crystal & space group & case & method & remark & result \\
\hline
cubic InLuZn$_2$ & Fm$\bar{3}$m, cubic & - & PET-OMat-S (machine-learned potential) & - & longitudinal sound speed in the polycrystalline material 3.322 km s⁻¹; S-wave velocity of the polycrystalline material 1.602 km s⁻¹; Debye temperature (elastic) 197.9 K \\
monoclinic AgLi$_2$NaO$_4$Zr & Cm, monoclinic & - & GGA-PBEsol & - & frequency of the highest optical mode at Γ in the computed cell 611.2 cm⁻¹ \\
tetragonal Cd$_3$LaLuSc & I4/mmm, tetragonal & - & HISS & - & theoretical electronic band gap 0.00 eV \\
BaSr2TiSn2O9 & P3m1 & - & r²SCAN & - & enthalpy of formation -2.78 eV atom⁻¹ \\
hexagonal molybdenum dinitride & P6$_3$/mmc, hexagonal & uniaxial strain ε = -2.4% along [11$\bar{2}$0] & HSE & - & theoretical electronic band gap 1.54 eV \\
tetragonal CoIrPt$_8$ & P4/m, tetragonal & - & HSE & - & magnetization M 0.57 μB/atom \\
trigonal Al$_3$AsSb$_2$ & P3m1, trigonal & - & MS-PBEl & - & average electron effective mass 0.13 m_0 \\
Ir2Pt & Immm & - & DFT-LDA & - & density of states N(E) averaged over approximately E$_F$ ± 0.2 eV 1.188 states/eV per atom; mean Fermi speed 4.807 10⁵ m/s \\
tetragonal CdCuMgSe$_4$Zn & I$\bar{4}$, tetragonal & at 4 GPa & GGA-PBEsol & without LO-TO splitting & highest phonon wavenumber at q = 0 (without LO–TO splitting) 308 cm⁻¹ \\
orthorhombic Ga$_3$La$_2$Ni & Pmm2, orthorhombic & - & PET-OMat-S (machine-learned potential) & without LO-TO splitting & highest phonon wavenumber at q = 0 (without LO–TO splitting) 205 cm⁻¹ \\
MoCr7 & I4/mmm & +2% biaxial strain in the (001) plane & SCAN & - & theoretical electronic band gap 0.00 eV \\
orthorhombic ordered Cd$_{0.75}$Zn$_{0.25}$S$_{0.5}$Te$_{0.5}$ & Pmm2, orthorhombic & - & HSE & - & theoretical electronic band gap 1.44 eV \\